{"formula": "W9Ge6Si10Sb2", "sg": "Cm", "case": "close pair", "xc": "rev-vdW-DF2", "electronic density of states near the Fermi level (within about 0.4 eV) [states/eV per atom]": 0.257}
{"formula": "Hf3Co2Si3", "sg": "Cmcm", "case": "Ti substituting for Hf (15-fold site), 16.7% Ti", "xc": "r2SCAN+rVV10", "electronic density of states near the Fermi level (within about 0.4 eV) [states/eV per atom]": 0.684}